LDA predicts that a nanosheet of BSe (Fmm2) (2-layer-thick film) has a cleaving energy of 0.12 J/m².